[DFT (PBEsol)] Mo substituting for Ni at the Σ3 (112)[1-10] symmetric tilt grain boundary in CsCl-type NiAl, 1.24 solute atoms per nm² (remark: not checked against measurements): segregation energy from the same sort of site in bulk NiAl (negative if bound) (most stable site) = -0.45 eV